First-principles data

formula; space group; functional; wavenumber of the lowest-lying optical phonon at the Brillouin zone centre (negative if imaginary) [cm-1]
Sb2SeTe2; P2/m; PET-OMAD-S+D3(BJ) (machine-learned potential); 24.59
Ba2SnTe3; P-3m1; DFT-PBEsol; 41.95
CrBO4; I-4; DFT-PBEsol; 176.4
MnNi4Ge; C2/m; DFT-PBEsol; 152.9
Sr2NiH5; I4mm; DFT-PBEsol; 131.7
Nb4InB2P; P-6m2; PET-OMAD-S (machine-learned potential); 76.34
FePd6Au5; Cmmm; DFT-PBEsol; 79.03
Ag4CuIn; P3m1; DFT-PBEsol; 42.40
Ca2Pd2Cu; Immm; DFT-PBEsol; 83.59
WTaAs3; C2/m; DFT-PBEsol; 81.55
In6TeS2Se3; Cm; rVV10; 34.80
Li2Nb2Se3S; P3m1; MACE-MPA-0 (machine-learned potential); 42.79